Calculated properties

crystal	method	remark	result
YAlO3 (100) with a Sn (100) overlayer	r²SCAN+rVV10 with HSE06 band edges	-	Schottky barrier height for electrons 2.76 eV
NbRh3/4H-SiC (000-1)	r²SCAN with HSE06 band edges	this method failed its lab check	Schottky barrier height for electrons 1.08 eV; Schottky barrier height for holes 2.05 eV